First-principles data

crystal, symmetry, case, method, remark, result
bare Ir(111) slab, -, "Cl atom (bonded to 3 Ir of the surface; one of 2 alike) of the adsorbed product of the step WCl4* → WCl3* + Cl* (earlier: WCl5 dissociates at its bond to Cl), 0.98 nm⁻² coverage", RPBE ΔSCF on r2SCAN+rVV10 geometries, "its lab check passed, but had no case like this; the product may have lower forms", "Cl 2p3/2 core-level binding energy (CLBE, Fermi-level reference, aligned to one measured peak) 198.68 eV"
amorphous oxide of In and Ga in the atomic ratio 3:1, -, "O atom (bonded to 3 In and 1 Ga at 1.85 to 2.64 Å), pristine, quenched model 6", HSE06 on r2SCAN geometries, such values missed their lab check; a learned potential made the glass, C_Q (e²qQ/h) of ¹⁷O 3.17 MHz
monoclinic ZrO2, "P21/c, No. 14", "Ga_Zr-Ga_Zr associate, charge -1, spin 1/2, about C1 symmetry, nucleus: O with 2 Zr at 2.02 to 2.04 Å and 1 Ga at 2.07 Å, 2.56 Å from the atom with the most spin", HSE06 hybrid DFT, this charge is never the stable one, integrated p spin density inside the atomic PAW sphere 0.039 electrons
zinc-blende Si0.5Ge0.5, -, "B_Si-v_Si associate, ordered compound, not a random alloy, M_tot(q = -1) = 2 μB, M_tot(q = -2) = 1 μB", HISS, "the spin is unsure; the pair isn't bound at some charges; from an extrapolated curve; such barriers missed their lab check, and real ones can be far lower", "classical activation energy for hole capture at charge -2, from the CC diagram 1.45 eV"